With hybrid DFT (HSE06), we obtain for the point defect $\mathrm{Fe_{Si}}$ in alpha-quartz SiO$_2$ (1 in every 9 substituted) a calculated E$_{LUMO}$ − E$_{HOMO}$ of 2.300 eV, a total spin moment m$_s$ of the cell of 4 μ_B and a largest local magnetic moment (spin contribution) of 3.234 μ_B. Calculations on the (010) surface of MnFe5Co2 (Cmm2) (3.9 Å film) with DFT-PBEsol (remark: doubtful) yield a specific surface energy of 2.71 J/m2. Calculations on the point defect $\mathrm{Cs_{i}}^{0}$ in rhombohedral In$_2$LaCsBr$_6$ (R3, #146) (supercell of 30 atoms) with MS1 yield a calculated largest eigenvalue gap in the neighborhood of the Fermi level of 2.103 eV and a calculated E$_{LUMO}$ − E$_{HOMO}$ of 0.333 eV. Calculations on monoclinic PtNbS$_2$Se$_2$ (Pm, #6) with r²SCAN+D3(BJ) yield a density of electronic states g(E) within roughly 0.2 eV on either side of the Fermi level of 0.504 states/eV per atom. Calculations on Sn substituting for As (site 4 of 4) in In7GaAs8 (P2) (1 in 16) with optB88-vdW (remark: doubtful) yield an energy of substitution of 1.18 eV. With TM, we obtain for Mg substituting for Pt in Pt (Fm-3m) (1 in 27) (remark: doubtful: it includes the strain energy of another functional's geometry) an energy of substitution of -2.29 eV. Calculations on W substituting for Co in Co3Si (P63/mmc) (1 in 18) with TM (remark: doubtful: it includes the strain energy of another functional's geometry) yield an energy of substitution of 0.76 eV. With r²SCAN+SOC, we obtain for the point defect $\mathrm{v_{V}}^{0}$ (next to 8 Ru) in orthorhombic Ru$_6$V$_5$Si (Cmmm, #65) (supercell size: 36 atoms, reference: pure elements) an E$_{form}$ of 1.45 eV. With EAM (force field), we obtain for orthorhombic Ni$_4$Pt$_3$PdCo (Fmm2, #42) a speed of sound (shear waves, polycrystal) of 1.968 km/s and a θ$_D$^el of 284.9 K. With r²SCAN-L, we obtain for the point defect $\mathrm{La_{Ti}}$ in cubic Ti$_2$C (1 in every 32 substituted) a density of electronic states g(E) within roughly 0.4 eV on either side of the Fermi level of 0.576 states/eV per atom. Calculations on orthorhombic PdRu$_3$Zr$_2$Si$_3$ (110) (Amm2, #38) (slab thickness = 3.5 Å) with DFT (r2SCAN) (remark: doubtful) yield a density of electronic states g(E) within roughly 0.2 eV on either side of the Fermi level of 0.652 states/eV per atom. With PET-OMat-S (machine-learned potential), we obtain for monoclinic KRbSe$_5$ (Cm, #8) a formation energy of -0.60 eV atom⁻¹. Calculations on MnFe3Te4 (P-43m) with DFT-PBEsol (remark: not the ground state) yield a volume of 20.9 Å^3/atom. With DFT (r2SCAN), we obtain for MgVRu2 (P4/mmm) a volume of 14.1 Å^3/atom. Calculations on a (010) slab of Pd$_3$Te$_2$ (thickness ~11 Å, Se replacing the outermost Te atoms) with HSE03 yield a WF of 5.00 eV. Calculations on W substituting for Mn (next to 4 Co and 4 Mn) in Mn2CoAl (F-43m) (1 in 16) with DFT (r2SCAN) yield a length of lattice vector a of 5.944 Å, a mean dopant–neighbour distance over the 8 closest atoms of 2.545 Å and a change in cell volume per atom of 1.916 %.